When InAl₃N₃Sb [Pm] is calculated with DFT (PBEsol), the D(E) averaged from about 0.2 eV below to about 0.2 eV above EF is 0.165 states/eV per atom.